DFT results

Task: estimate the DD-PBE0 on HSE06 geometries result for Be on Ga's site next to In on Ga's site in beta-Ga2O3 (C2/m) (charge 0, spin 1/2, on the Ga site with 4 O at a mean 1.84 Å and the Ga site with 6 O at a mean 2.00 Å, about C1 symmetry, nucleus: O with 3 Ga at 1.83 to 1.95 Å, 2.96 Å from the atom with the most spin).
Answer: ¹⁷O isotropic hyperfine coupling constant -3.38 MHz, A_dip(¹⁷O) (A∥ = A_iso + 2A_dip) -3.07 MHz, oxygen-17 quadrupole coupling constant (QCC) 5.21 MHz and integrated spin magnetization in the atom's Voronoi volume 0.015 electrons

Q: What does DFT-HSE06 give for a substitutional gallium impurity at the aluminum site complexed with a substitutional zinc impurity at the aluminum site in alpha-Al2O3 (charge 0, spin 1/2, about C1 symmetry, nucleus: O with 4 Al at 1.87 to 2.01 Å, 2.52 Å from the atom with the most spin) (remark: HSE06, which gave the structure, may spread the hole too far)?
A: The ¹⁷O isotropic hyperfine coupling constant is -14.7 MHz, the A_dip(¹⁷O) (A∥ = A_iso + 2A_dip) is -18.9 MHz, the oxygen-17 quadrupole coupling constant (QCC) is -1.10 MHz, the asymmetry of the EFG tensor is 0.74, the integrated spin magnetization in the atom's Voronoi volume is 0.108 electrons and the spin-up minus spin-down s occupation in the atom's PAW sphere is 0.003 electrons.

Task: estimate the DFT-HSE06 result for O on C's site next to Ti on Si's site in 4H-SiC (P63mc) (4H polytype, charge +1, spin 1/2, on the hexagonal site of C and the quasi-cubic site of Si, about Cs symmetry, nucleus: O with 3 Si at 1.90 to 1.92 Å and 1 Ti at 2.13 Å, part of the defect, 2.13 Å from the atom with the most spin).
Answer: ¹⁷O isotropic hyperfine coupling constant -1.67 MHz, A_dip(¹⁷O) (A∥ = A_iso + 2A_dip) -2.68 MHz, oxygen-17 quadrupole coupling constant (QCC) 4.21 MHz, asymmetry of the EFG tensor 0.06, integrated spin magnetization in the atom's Voronoi volume 0.035 electrons and p-orbital spin population in the atom's PAW sphere 0.004 electrons

Q: What does DD-PBE0 on HSE06 geometries give for Si on Zr's site next to interstitial O in monoclinic ZrO2 (P21/c) (charge +1, spin 1/2, about C1 symmetry, nucleus: O with 1 Si at 1.78 Å and 2 Zr at 2.10 to 2.22 Å, 2.3 Å from the atom with the most spin)?
A: The ¹⁷O isotropic hyperfine coupling constant is -13.7 MHz, the A_dip(¹⁷O) (A∥ = A_iso + 2A_dip) is -13.8 MHz, the oxygen-17 quadrupole coupling constant (QCC) is -3.05 MHz and the integrated spin magnetization in the atom's Voronoi volume is 0.079 electrons.

Q: What does DD-PBE0 on HSE06 geometries give for B on Si's site next to B on Si's site in HfSiO4 (I41/amd) (charge -1, spin 1/2, about C1 symmetry, nucleus: O with 1 B at 1.45 Å and 2 Hf at 2.13 to 2.23 Å, 2.51 Å from the atom with the most spin) (remark: this charge is never the stable one)?
A: The ¹⁷O isotropic hyperfine coupling constant is -3.04 MHz, the A_dip(¹⁷O) (A∥ = A_iso + 2A_dip) is -6.00 MHz, the oxygen-17 quadrupole coupling constant (QCC) is -4.07 MHz and the integrated spin magnetization in the atom's Voronoi volume is 0.032 electrons.

Task: estimate the r²SCAN on HSE06 geometries result for a substitutional vanadium impurity at the hafnium site in monoclinic HfO2 (P21/c) (charge -1, spin 1, about C1 symmetry, nucleus: O with 3 Hf at 2.12 to 2.21 Å and 1 V at 2.18 Å, 2.18 Å from the atom with the most spin) (remark: in a test radical the isotropic part was over 25% off the all-electron value).
Answer: ¹⁷O isotropic hyperfine coupling constant 0.78 MHz and A_dip(¹⁷O) (A∥ = A_iso + 2A_dip) 1.05 MHz

Q: What does DFT-HSE06 give for a substitutional carbon impurity at the silicon site complexed with the potassium interstitial in low quartz (SiO2) (charge 0, spin 1/2, about C1 symmetry, nucleus: O with 1 C at 1.38 Å, 1 Si at 1.64 Å and 1 K at 2.80 Å, 1.38 Å from the atom with the most spin)?
A: The ¹⁷O isotropic hyperfine coupling constant is -9.77 MHz, the A_dip(¹⁷O) (A∥ = A_iso + 2A_dip) is -16.8 MHz, the oxygen-17 quadrupole coupling constant (QCC) is -9.18 MHz, the asymmetry of the EFG tensor is 0.46, the integrated spin magnetization in the atom's Voronoi volume is 0.087 electrons and the spin-up minus spin-down s occupation in the atom's PAW sphere is 0.001 electrons.

Task: estimate the DD-PBE0 on HSE06 geometries result for a substitutional boron impurity at the magnesium site complexed with a substitutional lithium impurity at the magnesium site in magnesium oxide MgO (charge -1, spin 1/2, about Cs symmetry, nucleus: O with 6 Mg at 2.04 to 2.12 Å, 4.16 Å from the atom with the most spin, mean of 2 alike).
Answer: ¹⁷O isotropic hyperfine coupling constant -4.76 MHz, A_dip(¹⁷O) (A∥ = A_iso + 2A_dip) -0.33 MHz, oxygen-17 quadrupole coupling constant (QCC) -0.22 MHz and integrated spin magnetization in the atom's Voronoi volume 0.002 electrons

Task: estimate the PBEsol on HSE06 geometries result for a substitutional aluminum impurity at the zirconium site complexed with a substitutional tungsten impurity at the hafnium site in ordered Hf0.5Zr0.5O2 (Pc) (polar orthorhombic phase, Hf and Zr in alternate (001) planes, charge +2, spin 1/2, about C1 symmetry, nucleus: O with 1 W at 1.97 Å and 2 Zr at 2.09 to 2.39 Å, 2.7 Å from the atom with the most spin).
Answer: ¹⁷O isotropic hyperfine coupling constant -5.34 MHz, A_dip(¹⁷O) (A∥ = A_iso + 2A_dip) -9.86 MHz, oxygen-17 quadrupole coupling constant (QCC) -2.93 MHz and integrated spin magnetization in the atom's Voronoi volume 0.061 electrons

Q: What does PBEsol on HSE06 geometries give for Cu on Zn's site next to S on O's site in wurtzite ZnO (P63mc) (charge +2, spin 1/2, about C1 symmetry, nucleus: O with 1 S at 1.65 Å and 2 Zn at 2.06 to 2.07 Å, 2.7 Å from the atom with the most spin)?
A: The ¹⁷O isotropic hyperfine coupling constant is -1.21 MHz, the A_dip(¹⁷O) (A∥ = A_iso + 2A_dip) is -7.85 MHz, the oxygen-17 quadrupole coupling constant (QCC) is -10.8 MHz and the integrated spin magnetization in the atom's Voronoi volume is 0.044 electrons.

Q: What does DFT-HSE06 give for N on O's site next to N on O's site in Si2N2O (Cmc21) (charge -1, spin 1/2, about Cs symmetry, nucleus: O with 2 Si at 1.62 Å, 5.19 Å from the atom with the most spin, mean of 2 alike) (remark: this charge is never the stable one)?
A: The ¹⁷O isotropic hyperfine coupling constant is -2.44 MHz, the A_dip(¹⁷O) (A∥ = A_iso + 2A_dip) is -0.40 MHz, the oxygen-17 quadrupole coupling constant (QCC) is -5.32 MHz, the asymmetry of the EFG tensor is 0.08, the integrated spin magnetization in the atom's Voronoi volume is 0.002 electrons and the p-orbital spin population in the atom's PAW sphere is 0.002 electrons.

Q: What does DD-PBE0 on HSE06 geometries give for a substitutional nitrogen impurity at the oxygen site complexed with a substitutional nitrogen impurity at the oxygen site in rutile GeO2 (P42/mnm) (charge +1, spin 1/2, about C1 symmetry, nucleus: O with 3 Ge at 1.87 to 1.92 Å, 2.46 Å from the atom with the most spin) (remark: this charge is never the stable one)?
A: The ¹⁷O isotropic hyperfine coupling constant is 1.30 MHz, the A_dip(¹⁷O) (A∥ = A_iso + 2A_dip) is -11.0 MHz, the oxygen-17 quadrupole coupling constant (QCC) is 7.18 MHz and the integrated spin magnetization in the atom's Voronoi volume is 0.058 electrons.